Calculations on the (110) surface of NaC (space group I41/acd) (7.1 Å film) with PBEsol yield an EA of 1.62 eV. Calculations on a Sn_Ti center in a sheet of TiCl3 (12.5% Sn) with RPBE yield an EA of 5.09 eV.